{"formula": "monoclinic HfO2", "sg": "P21/c", "case": "Al on Hf's site next to Nb on Hf's site, charge +1, spin 1/2, about C1 symmetry, nucleus: O with 3 Hf at 2.03 to 2.16 Å, 2.94 Å from the atom with the most spin", "xc": "DD-PBE0 on HSE06 geometries", "remark": "a lower, rearranged state exists", "isotropic ¹⁷O hyperfine coupling a [MHz]": -3.25, "axial ¹⁷O hyperfine coupling b (A∥ = a + 2b) [MHz]": -4.09, "quadrupole coupling eQVzz/h of ¹⁷O [MHz]": -0.96, "net spin on the atom (in its Voronoi cell) [electrons]": 0.022}